Calculated properties

We ran DFT (PBE) on BaMnSb2 in I4/mmm (-0.75% uniaxial strain along [110]) and found that its a is 4.452 Å, its lattice parameter c is 24.70 Å, its crystal density is 5.912 g/cm3, its average nearest-neighbor distance is 3.048 Å, its shortest Mn–neighbor distance in the first coordination shell is 2.734 Å and its longest Mn bond length in the first coordination shell is 2.734 Å. Experimentally, unstrained BaMnSb2 (D023, I4/mmm) has a = 4.53, c = 24.34 Å. When Ni2GeSi in Pmn21 (+3% (001) biaxial strain) is calculated with DFT (PBE), the a is 3.496 Å, the lattice constant b is 5.501 Å, the lattice parameter c is 5.536 Å, the crystal density is 6.803 g/cm3, the average nearest-neighbor distance is 2.343 Å and the shortest Ge–neighbor distance in the first coordination shell is 2.396 Å. When SnGe2Te3 in Cm is calculated with DFT (PBE), the a is 19.01 Å, the lattice constant b is 4.318 Å, the lattice parameter c is 4.513 Å, the crystal density is 5.914 g/cm3, the average nearest-neighbor distance is 2.896 Å and the β angle of the conventional unit cell is 101.3 degrees. We ran rev-vdW-DF2 on Al2NP in P-6m2 and found that its a is 3.659 Å, its lattice parameter c is 5.732 Å, its crystal density is 2.472 g/cm3 and its average nearest-neighbor distance is 2.113 Å. When WMn6O12 in R-3 is calculated with PBE+U, the a is 9.303 Å and the lattice parameter c is 8.287 Å. We ran DFT (PBEsol) on Al4O5 in Cmcm and found that its a is 3.004 Å, its lattice constant b is 10.25 Å, its lattice parameter c is 12.04 Å, its crystal density is 3.365 g/cm3, its average nearest-neighbor distance is 1.825 Å and its shortest Al–neighbor distance in the first coordination shell is 1.764 Å. When Sn2Sb2SeTe4 in Cm is calculated with DFT (PBEsol), the a is 13.52 Å, the lattice constant b is 6.113 Å, the lattice parameter c is 9.589 Å, the crystal density is 6.285 g/cm3, the average nearest-neighbor distance is 2.916 Å and the β angle of the conventional unit cell is 134.5 degrees. When AgLa3 in P63/mmc is calculated with DFT (PBEsol), the a is 7.157 Å, the lattice parameter c is 5.199 Å, the crystal density is 7.554 g/cm3, the average nearest-neighbor distance is 3.239 Å, the shortest Ag–neighbor distance in the first coordination shell is 3.239 Å and the longest Ag bond length in the first coordination shell is 3.581 Å. We ran DFT (PBE) on Ge2SiC in R3m and found that its a is 3.492 Å, its lattice parameter c is 18.48 Å, its crystal density is 4.732 g/cm3, its average nearest-neighbor distance is 2.128 Å, its shortest Ge–neighbor distance in the first coordination shell is 2.041 Å and its longest Ge bond length in the first coordination shell is 2.403 Å. We ran PBE+D3(BJ) on SnMo3S8 in Imm2 and found that its a is 3.227 Å, its lattice constant b is 23.83 Å, its lattice parameter c is 5.797 Å, its crystal density is 4.940 g/cm3, its average nearest-neighbor distance is 2.426 Å and its shortest S–neighbor distance in the first coordination shell is 2.404 Å. We ran DFT (PBE) on a two-dimensional structure of MoNbS4 and found that its a is 3.277 Å, its lattice constant b is 5.680 Å, its average nearest-neighbor distance is 2.431 Å and its vertical height h between the lowest and highest atoms is 3.126 Å. When K2SeBr6 in Fm-3m is calculated with DFT (PBEsol), the a is 10.35 Å, the crystal density is 3.811 g/cm3 and the average nearest-neighbor distance is 2.807 Å. In the lab, K2SeBr6 (Fm-3m) shows a = 10.38 Å (K2PtCl6 type (J1_1)). We ran DFT (r2SCAN) on MoWGe2Si2 in Amm2 (+3% (001) biaxial strain) and found that its a is 4.754 Å, its lattice constant b is 4.760 Å, its lattice parameter c is 7.911 Å, its crystal density is 8.928 g/cm3, its average nearest-neighbor distance is 2.600 Å and its shortest Ge–neighbor distance in the first coordination shell is 2.580 Å. When Fe2MnSi in Fm-3m is calculated with DFT (PBEsol), the a is 5.521 Å, the crystal density is 7.683 g/cm3 and the average nearest-neighbor distance is 2.391 Å. Experiment gives it a = 5.663 Å (L21, 298 K). When Zr2Cu in C2/m is calculated with DFT (PBEsol), the a is 10.47 Å, the lattice constant b is 3.205 Å, the lattice parameter c is 8.092 Å, the crystal density is 7.243 g/cm3, the average nearest-neighbor distance is 2.637 Å and the β angle of the conventional unit cell is 123.8 degrees. When MnMg3Cs4F12 in R-3m is calculated with PBE+U, the a is 6.255 Å and the lattice parameter c is 29.98 Å.